Calculated properties

a mean-field microkinetic model on r²SCAN+rVV10//rev-vdW-DF2 (worse than guessing on published processes) gives thermal atomic layer deposition of MoSi2 from MoBr4 followed by SiH3Cl on the Mo/Si-terminated (110) surface of tetragonal MoSi2 (doses: 10 Pa for 2 s then 100 Pa for 10 s, with 5 s purges) (remark: this model missed its lab check; growth from the precursor alone may be false; no growth of MoSi2; that may be false, as this functional puts deposition too far uphill; the outcome rests on a by-product's vapour pressure, which is very unsure) a net growth per cycle (GPC) of Mo at 400 °C of 0.00 atoms/nm² and a net growth per cycle (GPC) of Si at 400 °C of 0.00 atoms/nm².
a mean-field microkinetic model on optB88-vdW//rev-vdW-DF2 (worse than guessing on published processes) predicts that three-step thermal ALD of Mo5Si3 with MoOCl4, SiH4 and H2 pulses, in that order, on Si-terminated Mo5Si3(110) (doses: 10 Pa for 2 s then 100 Pa for 10 s then 100 Pa for 10 s, with 5 s purges) (remark: this model missed its lab check; saturation is unsure, as dense layers rebuild the surface; no growth of Mo5Si3, with solid SiO2 favoured; that may be false, as this functional puts deposition too far uphill) has a net growth per cycle (GPC) of Mo at 100 °C of 0.00 atoms/nm², a net growth per cycle (GPC) of Si at 100 °C of 0.00 atoms/nm², a net growth per cycle (GPC) of Mo at 200 °C of 0.00 atoms/nm², a net growth per cycle (GPC) of Si at 200 °C of 0.00 atoms/nm², a net growth per cycle (GPC) of Mo at 300 °C of 0.00 atoms/nm² and a net growth per cycle (GPC) of Si at 300 °C of 0.00 atoms/nm².
a mean-field microkinetic model on r²SCAN+rVV10//rev-vdW-DF2 (worse than guessing on published processes) predicts that AB-type thermal ALD of Mo on the Mo(111) substrate (A = Mo(N(CH3)2)4, B = NH3) (doses: 10 Pa for 2 s then 100 Pa for 10 s, with 5 s purges) (remark: this model missed its lab check; the model has no sink for the precursor's carbon, so any that stays limits growth; saturation is unsure, as dense layers rebuild the surface; no growth of Mo, with solid C favoured; that may be false, as this functional puts deposition too far uphill) has a net growth per cycle (GPC) of Mo at 100 °C of 0.00 atoms/nm², a net growth per cycle (GPC) of Mo at 200 °C of 0.00 atoms/nm², a net growth per cycle (GPC) of Mo at 300 °C of 0.061 atoms/nm² and a net growth per cycle (GPC) of Mo at 400 °C of 0.035 atoms/nm².